r2SCAN predicts that Pb3O4 (Pbam) has an electronic permittivity of 5.91, a lowest optical vibration at Γ of 31 cm⁻¹, a highest vibration at Γ, with the longitudinal shift of 518 cm⁻¹, a lowest polar vibration of 46 cm⁻¹ and a static birefringence of 1.64. r2SCAN predicts that tetragonal Cu$_4$LaGeP$_2$ (No. 129) has a mean ε2 of the transitions between bands from 800 to 2500 nm of 20.2, a mean absorption of a small sphere in water from 700 to 1350 nm of 8.1 μm² per μm³ and a mean absorption of a small sphere in water from 400 to 700 nm of 14.5 μm² per μm³. r2SCAN+U gives monoclinic V$_3$Ca$_2$O$_8$ (No. 12) a volume of 12.0 Å³/atom. r2SCAN gives monoclinic Sn$_2$Zn$_2$Sb$_3$P (No. 5) an energy of formation of -0.13 eV/atom. HSE06 predicts that CdZn4Se4S (I-4) has a net moment of 0.00 μB/atom. the bands' velocities (r2SCAN, with PBEsol's spin-orbit correction) predicts that NaCl-type InTe has a plasma energy in r2SCAN, with any correction for spin-orbit coupling of 6.57 eV. r2SCANh gives tetragonal SnHg$_2$SiP$_4$ (No. 82) an electronic permittivity of 11.84, a lowest optical vibration at Γ of 41 cm⁻¹ and a highest vibration at Γ, with the longitudinal shift of 474 cm⁻¹. r2SCAN predicts that the (010) surface of Nd3Rh3Si (Cmcm) has a work function of 2.38 eV.